- Hf2Nb2Mn6GaAl (P3m1): r2SCAN lowest optical phonon frequency at Γ 95 1/cm, highest Γ-point phonon frequency without LO–TO splitting 401 1/cm